First-principles data

formula, case, method, remark, "ΔE_seg (bulk Ru substitutional reference, negative = exothermic segregation) [eV]"
Mo at the Σ13 (31-40)[0001] symmetric tilt grain boundary in hcp Ru, "substituting for Ru 2.5 Å from the boundary plane, one solute atom per 0.83 nm²", r2SCAN, this method missed its lab check, -0.26